Calculated properties

When V_O–N complex near the a-Al2O3/a-In3GaZn2O8 interface (depth in a-In3GaZn2O8 = 2.6 Å, relative to interface 1) is calculated with r2SCAN (remark: one site in one model; shallow levels aren't counted; the defect moves or rebonds away from this site; includes a wider rearrangement of the stack; a more oxidized form may be more stable), the equilibrium charge state for E_F = E_VBM of a-In3GaZn2O8 is 5 e. We ran rev-vdW-DF2 with HSE06 band edges on Rh replacing Zr (Rh_Zr) in HfZrO4 in P-1 (ordered structure, atoms exchanged with the bulk elements) (remark: not checked against measurements) and found that its formation energy with the Fermi level at midgap is 9.20 eV and its q minimizing the formation energy E_f(q) at E_F = E_g/2 above the VBM is -1 e. When the vacancy-N pair (V_Zn–N_O) in wurtzite ZnO (charge +1, C1 symmetry, local vibrational mode: the 3rd highest of 3, in a phonon gap) is calculated with r2SCAN (remark: the defect's name may not fit its relaxed structure), the proportion of the vibrational mode's kinetic energy localised on the nitrogen of the defect is 0.71, the fraction of the mode's kinetic energy on a nearby O atom is 0.08, the fractional contribution to the mode kinetic energy from a Zn neighbour 2.14 Å away from the N of the defect is 0.03, the fraction of the mode's kinetic energy on one O atom 1.24 Å from the defect N atom is 0.02, the fractional contribution to the mode kinetic energy from a Zn neighbour 2.18 Å away from the N of the defect is 0.02 and the angle between the c axis and the displacement of the defect N atom is 29 °. When an O atom (bonded to 1 In, 1 Ga and 2 Zn; 3.24 Å from the defect) at an O vacancy (charge +2; the missing O was bonded to 1 In and 3 Zn; nearest metals Zn at 1.8 Å, Zn at 2.0 Å, Zn at 2.2 Å, In at 2.4 Å and Ga at 3.5 Å) in non-crystalline In–Ga–Zn oxide with [In]:[Ga]:[Zn] = 1:1:4 is calculated with HSE06 on r2SCAN geometries (remark: such values missed their lab check; a learned potential made the glass), the ¹⁷O quadrupole coupling C_Q (eQV_zz/h) is 2.54 MHz. When the band of the Si-O stretch of OH bonded to Si (the higher in wavenumber of 2 such; one mode per cell) on OH/NH-terminated β-Si3N4(0001) (6.0 OH nm⁻², 6.0 NH nm⁻²) (computational cell 1.5 nm² in area) is calculated with r2SCAN+rVV10, the ⟨d⟩ of the stretching bonds is 1.632 Å, the interatomic force constant along the bond axis, from the Cartesian Hessian is 26.0 eV/Å² and the contribution of the assigned motion to the band is 77 %. When rhenium-doped R3m InGaZnO4 with a dopant concentration of 1.4×10²¹ cm⁻³ (11.1% of the gallium sites) (Ga and Zn on separate crystal planes, periodically arranged neutral dopants, cell fixed to the undoped r2SCAN one, site point group m, spin-orbit interaction omitted) is calculated with TASK on r2SCAN geometries (remark: not checked against measurements; another form is close in energy, and other methods may prefer it), the root-mean-square matrix element for electron scattering by dopants, multiplied by the cell volume, at wavevector transfer 0.73 Å⁻¹ and 1.51 eV from the band edge is 45 eV Å³. When the Hf-Ca pair (Hf_Al–Ca_Al) in wurtzite AlN in P6_3mc (charge +1, spin 1/2, about C1 symmetry, nucleus: N with 3 Al at 1.90 to 1.94 Å and 1 Ca at 2.19 Å, with the most spin) is calculated with HSE06, the isotropic hyperfine parameter A_iso of ¹⁴N is 24.6 MHz, the ¹⁴N anisotropic hyperfine constant b (A∥ = a + 2b) is 35.8 MHz, the quadrupolar coupling constant C_Q for nitrogen-14 is 4.99 MHz, the EFG asymmetry parameter η is 0.03, the site spin magnetisation (Voronoi-cell integration) is 0.749 electrons and the l = 0 projected spin population in the atom's PAW sphere is 0.018 electrons. We ran r2SCAN on an O atom (bonded to 1 Ga and 3 Zn at 1.89 to 2.10 Å) in a-GaZnO (Ga:Zn = 1:1) (sample 6, generated by quenching, no defect introduced) (remark: such values missed their lab check; a learned potential made the glass; the sign means little, as η is near 1) and found that its ¹⁷O quadrupole coupling C_Q (eQV_zz/h) is -3.42 MHz and its EFG asymmetry parameter η is 0.90. When the vacancy-Ga pair (V_Mg–Ga_Mg) in rock-salt MgO (charge 0, spin 1/2, about Cs symmetry, nucleus: O with 6 Mg at 2.08 to 2.14 Å, 2.94 Å from the atom with the most spin, mean of 2 alike) is calculated with DD-PBE0 on HSE06 geometries (remark: HSE06, which gave the structure, may spread the hole too far), the ¹⁷O A_iso is -2.55 MHz, the ¹⁷O anisotropic HFCC A_aniso (A∥ = A_iso + 2A_aniso) is -4.15 MHz, the ¹⁷O nuclear quadrupole coupling e²Qq/h is -0.64 MHz and the site spin magnetisation (Voronoi-cell integration) is 0.022 electrons. We ran r2SCAN + dilute-defect thermodynamics with r2SCAN vibrations on Ta on Al's site paired with interstitial Al in Al3Ta in I4/mmm (lowest such form found, D022 structure) (remark: not checked against measurements) and found that its log10 c_eq (per lattice site) at 400 °C, stoichiometric composition is -37.6, its log₁₀ of the thermal-equilibrium defect concentration per lattice site at 400 °C for an 0.2 at.% Al excess is -45.0 and its log₁₀ of the thermal-equilibrium defect concentration per lattice site at 400 °C for an 0.2 at.% Ta excess is -32.0. We ran HISS on a P-vacancy complex (V_Ge–P_Ge) in Ge-I (overall spin moment 1 μB when the defect charge is -2, 0 μB when it is -3) (remark: this method missed its lab check) and found that its E(2−/3−) - E_VBM is 0.82 eV and its E_CBM - E(2−/3−) is 0.25 eV. We ran CCSD(T)//ωB97X-D3(BJ) on the gas-phase dissociative electron attachment e⁻ + MoCl3(NCMe) → MoCl2(NCMe)⁻ + Cl (NCMe: acetonitrile) (remark: not checked against measurements; a ground state's spin is unsure) and found that its 0 K thermochemical limit for the reaction is 1.19 eV.